Simulation summary

* electron ionization of gaseous Co(CO)(NO)(PH3) with neutral loss of Co(NO)(PH3) to leave CO⁺ and 2 free electrons: r2SCAN-D4//ωB97X-D3(BJ) (remark: not checked against measurements) thermochemical threshold energy at 0 K 15.97 eV
* Pd5AlI2 in I4/mmm, r2SCAN structure: r²SCAN (remark: without dispersion, so weakly bound layers or chains may lie too far apart) ballistic conductance per area (across the (001) plane) 0.0634 ×10¹⁵ S/m², ballistic conductance per area (across the (100) plane) 0.190 ×10¹⁵ S/m², ballistic conductance per area (across the (110) plane) 0.237 ×10¹⁵ S/m², ballistic conductance per area (across the (101) plane) 0.187 ×10¹⁵ S/m², ballistic conductance per area (across the (111) plane) 0.234 ×10¹⁵ S/m²
* non-crystalline RuO2 skin on Ru(0001) carrying 3.8 OH groups per nm² (native oxide of ruthenium, modelled), reaction OH* + H2 → H* + H2O, A = 1.57 nm² per cell: rev-vdW-DF2//r2SCAN+rVV10 (remark: r2SCAN+rVV10 missed its lab check on barriers; its electronic state is in doubt; one patch of a glass that a learned potential made) activation barrier (from the adsorbed state) 0.55 eV, transition-state energy (relative to the separated reactants) 0.40 eV
* interstitial O atom in a symmetric Pt(111)/amorphous ZrO2/Pt(111) structure, 1.1 Å from the outermost atomic plane of the electrode at interface 1, 9.9×10¹³ cm⁻²: PBEsol (remark: one site in one model; not checked against measurements) formation energy at the electrode's Fermi level (against O2 molecules) -1.58 eV
* wz-GaN with a cation-site Gd concentration of 33.3%, (0001)-oriented film at 0% biaxial strain, single Ga32Gd16N48 special quasirandom structure: PBEsol (remark: the same calculation in r2SCAN+rVV10 missed its lab check) optical permittivity perpendicular to c 6.84, optical permittivity along c 6.90
* gaseous 1,2,4,5-C6H2F4, name: 1,2,4,5-tetrafluorobenzene: B2GP-PLYP-D3(BJ)//ωB97X-D3(BJ) (remark: the ion is at best metastable) adiabatic electron affinity -0.25 eV
* second intermediate in the aqueous cleavage of the B-O bond of B(OH)2-OPO(OH)2 (a cluster model of borophosphosilicate glass) by OH⁻, 3 further explicit waters, etchant at 1 mol/L, associative path; at this point: adduct: ωB97M-V/SMD//B3LYP-D4 B-O Wiberg bond order (bond to the leaving group) 0.66, intrinsic atomic orbital charge on the central B 0.89 e, intrinsic atomic orbital charge on the leaving O -0.89 e
* bare ruthenium(0001), reaction CH3O3S* + H2 → MeSO3H + H* at a full inhibitor layer of methanesulfonic acid (bound by MeSO3H → CH3SO3* + ½ H2; 5.7 per nm²), A = 1.57 nm², P = 10 Pa: transition-state theory on optB88-vdW//r2SCAN+rVV10 (remark: r2SCAN+rVV10 missed its lab check on layers' densities and losses; a higher saddle may lie on the way; the loss may only thin the layer; the reference surface relaxed to a lower form) log10 of the net rate per site in s⁻¹, ignoring competing reactions (150 °C) -13.8, log10 of the net rate per site in s⁻¹, ignoring competing reactions (250 °C) -9.4, log10 of the net rate per site in s⁻¹, ignoring competing reactions (350 °C) -6.5, log10 of the net rate per site in s⁻¹, ignoring competing reactions (450 °C) -4.4
* O interstitial at the coincidence-site interface between Si-terminated CoSi2(111) and Ta-terminated WC-type TaN(0001), most stable interstitial configuration, interfacial area of 0.86 nm² per solute, 7:12 surface-cell matching, rotated 10.9°, strains of -2.2% and -2.2% applied to TaN: r²SCAN (remark: not checked against measurements; an idealized interface, with no sites tried inside the TaN) segregation energy from an interstitial site in bulk CoSi2 (negative if bound) -1.56 eV
* a-Si3N4 with an areal density of 4.3 per nm² for NH2 and 4.3 per nm² for NH, reaction [C2H3O2]* + Ru(EtCp)2 → EtCp* + [C2H3O2]Ru(EtCp) (Ru(EtCp)2 = bis(ethylcyclopentadienyl)ruthenium) at a full inhibitor layer of acetic acid (bound by AcOH + NH2* → C2H3O2* + NH3; 4.3 per nm²), less one molecule per cell,, A = 1.16 nm², P = 10 Pa: transition-state theory on HSE06-D3(BJ)//r2SCAN+rVV10 (remark: not checked against measurements; from a constrained structure, not a true saddle; its edge-sharing tetrahedra may be unusually reactive; one patch of a glass that a learned potential made; the slab has a lower form; with estimated vibrations) log10 of the rate constant of the reaction from the adsorbed state in s⁻¹ (250 °C) -39.4
* aqueous silicon nitride etch step in which water breaks the Si-N bond of the model cluster Si(NHSiH3)2(OH)-NHSiH3 with the help of F⁻, 1 M etchant, 3 more waters treated explicitly, associative channel: ωB97M-V/SMD//B3LYP-D4 (remark: this method missed its lab check; the change with temperature is unreliable; ωB97M-V's Si-N barriers are far below those from measured etch rates) Gibbs energy barrier at 80 °C (largest rise from the reactants or any minimum reached first) 102.9 kJ/mol, log10 of the Eyring rate per bond in s⁻¹ (80 °C, 1 mol/L of etchant) -2.4
* silicon (100)-(2×1) surface, dimer dangling bonds each saturated by one H, reaction Si-H* + RuCp2 → Si-Ru(C5H5)* + CpH (ligand exchange on a hydrogen-ended surface), A = 1.18 nm² per surface cell: r2SCAN+rVV10 zero-point correction to the adsorption energy before reaction 0.01 eV, zero-point correction to the reaction energy (from the separated reactants to the separated products) 0.01 eV
* amorphous SiO2 with 4.1 OH per nm², reaction O-H* + RuCp2 → O-Ru(C5H5)* + CpH (RuCp2 = bis(cyclopentadienyl)ruthenium), 1.45 nm² cell, gas at 10 Pa: transition-state theory on HSE06-D3(BJ)//r2SCAN+rVV10 (remark: r2SCAN+rVV10 missed its lab check on sticking probabilities; one patch of a glass that a learned potential made; the reference surface relaxed to a lower form; the slab has a lower form) log10 of the reaction probability per collision (250 °C) -14.7
* aluminium arsenide in No. 216, anti-phase boundary on the (110) plane, with in-plane displacement from the ideal configuration, normal strain ε_⊥ = +3%, including work against constant σ_⊥: r²SCAN expansion normal to the fault 0.113 Å
* the reaction Al(CH2CHCH2)(N(CH3)2)* → Al(CH2CHCH2)* + N(CH3)2* on Al/Rh-terminated RhAl(110): harmonic transition-state theory on optB88-vdW//rev-vdW-DF2 (remark: the same calculation in rev-vdW-DF2 missed its lab check on barriers) log10 of the forward rate constant in s⁻¹ (200 °C) 3.8, log10 of the forward rate constant in s⁻¹ (300 °C) 5.5, log10 of the forward rate constant in s⁻¹ (400 °C) 6.7, log10 of the backward rate constant in s⁻¹ (300 °C, per site at unit coverages) 10.7
* Sc at the Σ5 (310)[001] symmetric tilt grain boundary in fcc Cu, substituted for Cu, areal solute concentration 2.47 atoms/nm²: r2SCAN + Landauer transport (remark: this method missed its lab check on pure metals' clean boundaries; may not be converged) specific resistance added to the clean boundary's 0.149 fΩ m², specific resistance 0.302 fΩ m², mean electron reflection probability 25.7 %, Landauer conductance per area 0.8507 ×10¹⁵ S/m²
* scission of surface-bound Al(CH3)F2 into surface-bound AlF2 and CH3 on the Al/Co termination of CoAl(110): harmonic transition-state theory on r2SCAN+rVV10//rev-vdW-DF2 (remark: the same calculation in rev-vdW-DF2 missed its lab check on barriers; no saddle, as the path falls straight to the products; the slab's lower magnetic state isn't used) log10 of the forward rate constant in s⁻¹ (200 °C) 11.4, log10 of the forward rate constant in s⁻¹ (300 °C) 11.4, log10 of the forward rate constant in s⁻¹ (400 °C) 11.5, log10 of the backward rate constant in s⁻¹ (300 °C, per site at unit coverages) 7.3, log10 of the reaction probability per collision from the gas (300 °C) 0.0
* the aqueous cleavage of the Ge-O bond of GeH2(GeH3)-OH (a cluster model of germanium) by HF2⁻, 3 further explicit waters, etchant at 1 mol/L, an alternative to the lowest path found, associative path: r2SCAN-D4/SMD//B3LYP-D4 (remark: this method missed its lab check; rough, as a constrained structure stands in for a saddle) Gibbs energy barrier at 25 °C (largest rise from the reactants or any minimum reached first) 57.4 kJ/mol
* low-density amorphous InGaZnO4 (5.53 g/cm³), O atom (bonded to 2 Ga and 1 Zn at 1.82 to 2.01 Å), quenched structure 6, no defects: r2SCAN with semicore states (remark: such values missed their lab check; a learned potential made the glass) quadrupole coupling C_Q of ¹⁷O 4.93 MHz
* the reaction WF6* + Si* → WF5* + SiF* on W(110): RPBE//rev-vdW-DF2 (remark: this method puts whole depositions too far uphill; an adsorbed state has a lower form, perhaps behind a barrier) reaction energy (each species adsorbed separately) -2.02 eV
* nitrogen substituting for oxygen in amorphous indium gallium zinc oxide (In:Ga:Zn = 3:1:2), threefold O site in the pristine host, with Ga at 1.80 Å and In at 2.07 and 2.24 Å: HSE06 (relaxed in HSE06) (remark: a learned potential made the glass; not checked against measurements, and a related check on crystals missed; the RPA puts such levels lower in energy; one site in one model) transition level below conduction band (+1/-1) 0.35 eV
* amorphous In-Ga-Zn oxide (In:Ga:Zn = 4:1:1), O atom (bonded to 3 In and 1 Zn; 2.83 Å from the defect) at interstitial H (charge -1; as H on metal; nearest metals Zn at 1.8 Å, In at 1.8 Å, In at 2.8 Å, Ga at 2.9 Å and In at 3.0 Å): r²SCAN (remark: not checked against measurements; a learned potential made the glass; usually not the lowest form at this charge; without the cell's charged background, about 0.2 eV higher per unit of positive charge; with the core hole its sign may differ) initial-state O 1s binding-energy shift (relative to its element's mean in the defect-free film) -0.12 eV, initial-state O 1s binding-energy shift (relative to the same atom without the defect) -0.08 eV
* 2,2,6,6-tetramethyl-3,5-heptanedione (enol) adsorbed on TiN(111), with a full layer of NH in the places of the next N, non-dissociative adsorption, θ = 0.68 nm⁻²: r2SCAN+rVV10 (remark: an idealized termination) shortest hydrogen bond (N-H···O, from the surface's H to the acceptor) 2.28 Å
* Sn substituting for one Al atom at a depth of 1.1 Å in Al-terminated Al3Ti(110): BEEF-vdW on rescaled rev-vdW-DF2 geometries (remark: the same calculation in rev-vdW-DF2 missed its lab check on pure metals) substitution energy (Sn taken from solid α-Sn, Al returned to solid Al) 0.21 eV, segregation energy (from the like site 4.0 Å deep, negative if this site is favored) -0.52 eV